First-principles data

crystal & space group & functional & result \\
\hline
cobalt hydroxide & C2/m, no. 12 & r2SCAN+U+rVV10 fit to orders & width of the magnon spectrum from mapping the energies of magnetic orders onto a spin model 7 meV; Weiss constant from a fit to ordered spin states 18 K; spin-wave velocity (total-energy mapping) 0.7 km s⁻¹ \\
SrLaAuO$_{4}$ & I4mm, no. 107 & HSE & average volume per atom 16 Å3/atom \\